{"formula": "LiMnBr4", "sg": "P2_1/c, monoclinic", "xc": "HSE06", "ΔHf [eV/atom]": -1.12}
{"formula": "CaBiI2", "sg": "R-3m, rhombohedral", "xc": "rev-vdW-DF2", "ΔHf [eV/atom]": -1.21}
{"formula": "NbO2I", "sg": "Ama2, orthorhombic", "xc": "r2SCAN+rVV10", "ΔHf [eV/atom]": -2.23}
{"formula": "Rb2BeSiO4", "sg": "F-43m, cubic", "xc": "PBE0", "ΔHf [eV/atom]": -2.48}
{"formula": "KYO2", "sg": "R-3m", "xc": "r2SCAN+rVV10", "ΔHf [eV/atom]": -3.07}
{"formula": "LaAgGeS4", "sg": "Ama2", "xc": "r²SCAN", "ΔHf [eV/atom]": -1.15}
{"formula": "Na4Al3Ge3O12Cl sodalite", "xc": "r²SCAN", "ΔHf [eV/atom]": -2.42}
{"formula": "NbSeI", "sg": "F-43m", "xc": "optB86b-vdW", "ΔHf [eV/atom]": -0.77}
{"formula": "YScAu2Sn2", "sg": "P-4m2, tetragonal", "xc": "r2SCAN+rVV10", "ΔHf [eV/atom]": -0.90}
{"formula": "Pb3CdI8", "sg": "R-3m, rhombohedral", "xc": "r2SCAN+rVV10", "ΔHf [eV/atom]": -0.72}
{"formula": "Ac2Al2I", "sg": "P6_3/mmc, hexagonal", "xc": "r2SCAN+rVV10", "ΔHf [eV/atom]": -0.88}
{"formula": "TiSn", "sg": "P6/mmm", "xc": "r²SCAN", "ΔHf [eV/atom]": -0.29}
{"formula": "Sr3Ge2N2", "sg": "P2_1/m, monoclinic", "xc": "r²SCAN", "ΔHf [eV/atom]": -0.81}
{"formula": "Sr3NiC6", "sg": "P6_3/m, hexagonal", "xc": "r²SCAN", "ΔHf [eV/atom]": -0.17}
{"formula": "LiSrP", "sg": "P-6m2, hexagonal", "xc": "r2SCAN+rVV10", "ΔHf [eV/atom]": -1.07}
{"formula": "orthorhombic BaGe2", "xc": "r2SCAN+rVV10", "ΔHf [eV/atom]": -0.64}
{"formula": "LaSn2", "sg": "Cmmm, orthorhombic", "xc": "PBE", "ΔHf [eV/atom]": -0.67}
{"formula": "SrCa2Tl3", "sg": "P4/mmm, tetragonal", "xc": "r²SCAN", "ΔHf [eV/atom]": -0.52}
{"formula": "NaZr2CS2", "sg": "P-3m1, trigonal", "xc": "r²SCAN", "ΔHf [eV/atom]": -1.55}
{"formula": "TlGaS2", "sg": "C2/c, monoclinic", "xc": "HSE06", "ΔHf [eV/atom]": -0.70}
{"formula": "K5NaO2Cl2", "sg": "Amm2, orthorhombic", "xc": "r2SCAN+rVV10", "ΔHf [eV/atom]": -1.64}
{"formula": "GeSiO4", "sg": "I-4, tetragonal", "xc": "HSE06", "ΔHf [eV/atom]": -2.30}
{"formula": "CaMgIn", "sg": "Pnma", "xc": "r²SCAN", "ΔHf [eV/atom]": -0.41}
{"formula": "SrBe(CO3)2", "sg": "C2, monoclinic", "xc": "r2SCAN+rVV10", "ΔHf [eV/atom]": -2.27}